Simulation summary

At the ωB97M-V//r2SCAN+rVV10 level, InMe3 adsorbed on bare Si(111), with adatoms and rest atoms (2×2) (coverage 0.65 per nm², intact) (remark: the same calculation in r2SCAN+rVV10 missed its lab check; at best metastable, as a reacted form is lower in r2SCAN+rVV10) shows an adsorption energy (negative if bound) of -1.16 eV.
At the ωB97M-V//r2SCAN+rVV10 level, the etch reaction GaF3(s) + Hacnac(g) → GaF2(acnac)(g) + HF(g) (acnac = 4-iminopent-2-en-2-olate) of GaF3 (bulk) in R-3c (remark: only r2SCAN+rVV10 has a lab check's verdict) shows an overall reaction energy per atom removed of 1.59 eV.
At the B3LYP-D4/C-PCM level, the first transition state in the aqueous cleavage of the Si-C bond of SiF3-C6H5 (a cluster model of a low-k film, as made or after a plasma) by water (3 further explicit waters, in pure water, associative path; at this point: Si-O forms) shows a Si–C distance to the leaving group of 1.840 angstrom, an imaginary-mode frequency νi (magnitude) of 138 cm⁻¹, a length of the partially formed Si-O bond of 2.232 angstrom and an attack angle relative to the bond to the leaving group of 84 °.
According to HSE06 on r2SCAN geometries, C on N's site at the perfect basal screw dislocation in AlN in P63mc (Burgers vector 1/3⟨11-20⟩, line along ⟨11-20⟩, core structure: shuffle set, in the middle of a six-membered ring, one defect per 12.4 Å of line) (remark: not checked against measurements) has an equilibrium charge state q at the dislocation core for EF = E_VBM + Eg/2 of -1 e, a thermodynamically stable defect charge state in bulk, midgap Fermi level of -1 e, a charge transition level ε(+3/+2) at the dislocation core, relative to the bulk VBM of 1.17 eV, a charge transition level ε(+2/0) at the dislocation core, relative to the bulk VBM of 1.60 eV, a charge transition level ε(0/-1) at the dislocation core, relative to the bulk VBM of 2.33 eV and a bulk defect level (+1/0) above Ev of 0.70 eV.
At the r2SCAN ΔSCF on r2SCAN+rVV10 geometries level, a C atom (bonded to 2 H, O and C) of intact adsorbed EtOH on fluorinated monoclinic HfO2(001), with 7.6 bridging F per nm² (coverage 0.95 per nm²) (remark: its lab check passed, but had no case like this; one of several forms of this termination; the surface is metastable, as it has a lower form) shows a C 1s binding energy (referenced to the vacuum level of the adsorbate-free surface, calibrated to one measured line) of 292.39 eV.
At the r2SCAN level, diffusion of the Ni self-interstitial along the coincidence interface of Si-terminated NiSi2(111) with N-terminated TiN(111) (7:12 surface unit cells, twist angle 10.9°, in-plane strain in TiN of -2.8% and -2.8%) (remark: this method missed its lab check; an idealized interface) shows a segregation energy relative to the same defect in bulk NiSi2 (negative = favourable) of -1.55 eV.
At the r2SCAN on r2SCAN+rVV10 geometries level, a surface Cu atom (bonded to 9 Cu, and to Nb of the adsorbate; level with the adsorbate-free surface's top heavy atom) beside intact adsorbed NbF5 on bare Cu(111) (coverage 1.14 per nm²) shows a Bader charge on Cu in the ground state of -0.12 e and a final-state partial charge on Cu from Bader analysis, including the charge of the core hole of 0.34 e.
According to RPBE//rev-vdW-DF2, CCHCHCHCCHCHC(a) → CHCHCCHCHC(a) + CHC(a) on the platinum (111) surface (remark: not checked against measurements) has a reaction energy at infinite separation of the adsorbed species of 0.55 eV.
According to PBEsol, the band of the Ga-O stretch of OH bonded to Ga (2 modes per cell) at the reacting site after the step O-HfCl3* + H2O → O-HfCl2(OH)* + HCl (earlier: HfCl4 binds at O-H and loses Cl as HCl) on amorphous InGaZnO4 surface model (OH coverage = 6.9 nm⁻²) (A_cell = 1.2 nm²) (remark: not checked against measurements; one small patch, and a learned potential made the glass; other bonds also changed, which the equation doesn't show; the product may have lower forms; rough, from few k-points) has a total in-plane IR intensity per cell (both components added) of 210 km/mol.
According to PBEsol on HSE06 geometries, Cl on O's site next to interstitial H in monoclinic ZrO2 in P21/c (charge -1, spin 1/2, on the O site with 3 Zr at a mean 2.09 Å, about C1 symmetry, nucleus: Zr with 6 O at 2.04 to 2.38 Å, 1 H at 2.11 Å and 1 Cl at 2.73 Å, 3.56 Å from the atom with the most spin) has a ∫(ρ↑ − ρ↓) dV over the atom's Voronoi cell of 0.034 electrons.
According to RPBE on r2SCAN geometries, Cd on Si's site in NiSi in Pnma (rich limits set by the pure elements or spontaneous vacancies, ignoring other compounds) (remark: not checked against measurements) has a Cd impurity formation energy in the Ni-rich limit, referenced to bulk Cd of 0.59 eV and a Cd impurity formation energy in the Si-rich limit, referenced to bulk Cd of 1.52 eV.
At the r2SCAN+rVV10//rev-vdW-DF2 level, SiBr2 on a tetragonal MoSi2(110) surface terminated by both Mo and Si atoms (remark: the same calculation in rev-vdW-DF2 missed its lab check on binding energies; some starts fell apart, so it may be short-lived) shows a harmonic-oscillator adsorption free energy at 10 Pa, 200 °C of -1.87 eV, a harmonic-oscillator adsorption free energy at 10 Pa, 300 °C of -1.61 eV and a harmonic-oscillator adsorption free energy at 10 Pa, 400 °C of -1.34 eV.
At the PBE0-D3(BJ) on r2SCAN+rVV10 geometries level, the reaction Si-O + H2S → Si-SH + H-O of one molecule with one Si-O bond in a-Si2N2O (one bond chosen for a low TS, 1.63 Å long, coordination 3 O + 1 N at the attacked Si and 2 Si at the leaving O, angle at that O 122°) (remark: the same calculation in r2SCAN+rVV10 missed its lab check on reaction energies; a learned potential made the glass; the attacked bond doesn't fully break) shows a reaction energy relative to the gas-phase molecule and the pristine glass (negative = exothermic) of 0.07 eV.
At the ωB97M-V/C-PCM//B3LYP-D4 with no outer waters level, the exchange equilibrium [WO2(C2O4)(OH)2]^2- + C2H2O4 <=> [WO2(C2HO4)(C2O4)(OH)]^2- + H2O in aqueous medium (ligand, in any protonation state: oxalate) (remark: not checked against measurements, and ωB97M-V/SMD's mean absolute error on binding constants is 9.3 log units) shows a log K at 25 °C of 7.9.
According to rev-vdW-DF2, the sublimation 1/2 Pt2(CO)2Cl4(s) → PtCCl2O(g) (molecular crystal, space group P42/m, 2 formula units per primitive cell) (remark: this method missed its lab check on differences between like compounds; this functional's sublimation energies depend on the pseudopotentials) has a vibrationless sublimation energy Δ_subE at 0 K of 159.5 kJ mol⁻¹ and a solid-to-gas enthalpy change at 298 K of 154.0 kJ mol⁻¹.
At the LAK on r2SCAN geometries level, an O atom (bonded to 4 In; 3.76 Å from the defect) at an O vacancy with two H 2.1 and 4.1 Å away (charge +2; as one H on metal and a hydroxyl; the missing O was bonded to 1 In and 2 Ga; the metals nearest to the vacant site are Ga at 2.4 Å, In at 2.5 Å, Ga at 2.6 Å, In at 3.2 Å and In at 3.3 Å) in amorphous mixed oxide of indium, gallium and zinc in the atomic proportions 3:2:1 (remark: such values missed their lab check; a learned potential made the glass) shows a C_Q(¹⁷O) of 3.04 MHz.
According to PBE0-D3(BJ)//ωB97X-D3(BJ), gaseous IrF4I2 (remark: the doublet is spin-contaminated, so the true gap may be twice this; a species has a lower, rearranged form; strong spin-orbit coupling is left out) has a doublet–quartet energy difference E(doublet) − E(quartet) of 18.5 kJ mol⁻¹.
At the optB88-vdW//rev-vdW-DF2 level, the reaction TaH(NH2)Cp2* + H* → Ta(NH2)Cp2* + H2* on N-terminated ε-TaN(10-11) (remark: the same calculation in rev-vdW-DF2 missed its lab check; an adsorbate's ring lies on the surface, and has nearly left its metal; the path's real top is probably higher; only an estimate, as no saddle converged; a reactant or product has no intact minimum) shows a barrier height from the separately adsorbed reactants of 1.48 eV.
According to r2SCAN on r2SCAN+rVV10 geometries, a Si atom (in SiH2; bonded to 2 H, and to 2 O of the surface) of reacted SiH2Cl2 (split into SiH2 (on O) and 2 × Cl (with no bond to the surface)) on MgO(111) after surface hydroxylation, with 13.1 OH/nm² in bridging positions (at a coverage of 1.09/nm²) (remark: other products may be lower) has a Bader charge on Si in the ground state of 2.89 e, a final-state partial charge on Si from Bader analysis, including the charge of the core hole of 2.45 e and a change in adsorbate Bader electron population from the ground state to the core-hole state (overestimates electron transfer) of 0.38.
According to PBEsol ΔSCF on r2SCAN+rVV10 geometries, a C atom (bonded to 2 H and 2 C) of intact adsorbed CpH on pristine rhodium (111) substrate (at a coverage of 1.01/nm²) (remark: not checked against measurements) has a core-level C 1s binding-energy shift (relative to C bonded to 2 H and 2 C in gaseous CpH, after adding the adsorbate-free surface's work function) of -1.52 eV.
According to PBEsol, the band of the Hf-Cl stretch of Cl bonded to Hf (mixed with the bend of OH bonded to C and Hf; one mode per cell) at the reacting site after the step O-HfCl3* + glycol → O-HfCl2(OCH2CH2OH)* + HCl (earlier: HfCl4 binds at O-H and loses Cl as HCl) on SiO2(101) (α-cristobalite, 4.9 single silanols/nm²) (A_cell = 1.6 nm²) (remark: such values missed their lab check in r2SCAN+rVV10; another conformer than in r2SCAN+rVV10; the product may have lower forms; less sure, as it couples to atoms that were held) has a harmonic frequency of 353 cm⁻¹.
At the TASK on r2SCAN geometries level, β-Ga2O3 (C2/m) with V on 8.33% of the Ga sites (3.2×10²¹ cm⁻³) (periodic array of neutral dopants, site beside 6 O, at the undoped r2SCAN lattice, no spin-orbit coupling) (remark: not checked against measurements) shows an atom-projected weight of V at the conduction band edge EC of 1.2 % and a CBM exchange splitting ΔEex (minority − majority) of 0.044 eV.
At the PBEsol ΔSCF on r2SCAN+rVV10 geometries level, a W atom (in F5W; bonded to 5 F, and to 2 O of the surface) of reacted WF6 (split into F5W (on Al and O) and F (on Al)) on clean surface of Al2O3 in the amorphous phase (at a coverage of 0.90/nm²) (remark: not checked against measurements; one small patch, and a learned potential made the glass; other products may be lower; less sure, as electrons probably drifted into a level that the hole pulls down; less sure for a transition metal in a compound) shows a ΔEB(W 4f7/2) relative to W bound to 6 F in WF6(g) of -2.64 eV.
According to HSE06, a manganese-on-gallium substitution in monoclinic Ga2O3 (charge -1, spin 5/2, on the Ga site with 6 O at a mean 2.00 Å, about Cs symmetry, nucleus: O with 2 Ga at 1.80 to 1.89 Å and 1 Mn at 2.09 Å, 2.09 Å from the atom with the most spin, mean of 2 alike) has a Np↑ − Np↓ in the atom's PAW sphere of 0.027 electrons.
At the r2SCAN-D4/SMD//B3LYP-D4 level, the aqueous cleavage of the Si-O bond of Si(OH)F2-OSiH3 (a cluster model of SiO2) by OH⁻ (1 further explicit water, etchant at 1 mol/L, associative path) (remark: this method missed its lab check; with so few waters the separated reactants lie too high, so the etchant seems too reactive) shows a Gibbs free energy of the reactant complex relative to the separated reactants at 25 °C of -64.9 kJ mol⁻¹, a relative Gibbs free energy of TS1 (Si-O bond forming and 2 H transfers, 25 °C, separated reactants set to zero) of -14.2 kJ mol⁻¹, a ΔG of the adduct intermediate with respect to the separate reactants at 25 °C of -85.0 kJ mol⁻¹, a Gibbs energy of the Si–O cleavage/H-transfer transition state TS2 at 25 °C relative to the reactants at infinite separation of -30.8 kJ mol⁻¹ and a ΔG of the product complex vs. separated reactants (25 °C) of -75.9 kJ mol⁻¹.
According to RPBE//rev-vdW-DF2, the reaction NbF5* → NbF4* + F* on Si-terminated NbSi2(10-12) precovered with 3.3 N(CH3)2 per nm² (lateral cell area: 1.53 nm²) (remark: the surface itself rearranges; the search may have missed a lower arrangement of the layer; the top lies below the separated reactants or products) has a transition-state energy referenced to the vapour-phase reactant of 0.84 eV and a ΔEa,app (covered − clean), with gas-phase reference states of 0.21 eV.
At the rev-vdW-DF2 level, atomic H adsorbed on Ru(0001) precovered with 1.3 cod per nm² (1.59 nm² cell, cod: 1,5-cyclooctadiene) (remark: this method missed its lab check on clean surfaces) shows an E_form (ref. H2(g)) of -0.61 eV.
At the r2SCAN level, an O atom (bonded to 3 Ga; 1.87 Å from the defect) at an O vacancy with one H 3.2 Å away (charge -1; as H on metal; the missing O was bonded to 3 Ga; the metals nearest to the vacant site are Ga at 1.6 Å, In at 1.8 Å, Ga at 2.1 Å, Ga at 3.1 Å and Ga at 3.4 Å) in amorphous oxide of In and Ga in the atomic ratio 1:5 (remark: not checked against measurements; a learned potential made the glass; metals trap two of the electrons, and in HSE06 such forms are almost never as stable as charge +1; without the cell's charged background, about 0.2 eV higher per unit of positive charge; with the core hole its sign may differ) shows an initial-state chemical shift of the O 1s binding energy from its mean in the defect-free film of -0.02 eV and an O 1s binding energy shift in the initial-state approximation, relative to the same atom without the defect of 0.20 eV.
According to LDA, BaTiO3 (perovskite, 8 f.u. cell, 2 Sr in place of Ba, 2 Hf in place of Ti) (a single stress-free quasirandom cell with Cm symmetry, pseudocubic lattice constants a ≤ b ≤ c) (remark: the same calculation in PBEsol on the r2SCAN+rVV10 structure missed its lab check) has an electronic contribution to the permittivity along a of 5.68, an ε∞ along b of 5.68 and an ε∞ (E ∥ c) of 5.39.
At the r2SCAN level, N_Si in the vicinity of the SiO2/Si(001) interface (site with 4 bonded Si neighbours, 8.9 Å into Si from interface 1) (remark: one site in one model; the same calculation in HSE06 missed its lab check) shows an effective correlation energy U_eff at charge state 0 of 0.57 eV.
At the ωB97X-D3(BJ) level, the activated complex in the gas-phase protolytic reaction between GeH3I and HI that yields GeH2I2 and H2 (via the spin-singlet route) shows a H–H distance of the bond being formed of 0.88 angstrom and a Mayer bond order of the forming H-H bond of 0.51.
According to r2SCAN ΔSCF, the complex formed by a vanadium-on-silicon substitution and interstitial carbon in 4H-SiC (4H polytype, charge +3, on the Si site with 4 C at 1.88 to 1.89 Å, atom: V with 5 C at 1.85 to 2.10 Å and 3 Si at 2.45 to 2.55 Å, part of the defect) (remark: such values missed their lab check, which had only other elements) has an initial-state contribution to the V 2p core-level shift relative to vanadium (V, not a vacancy) substituting for Si at charge +1 of -0.04 eV.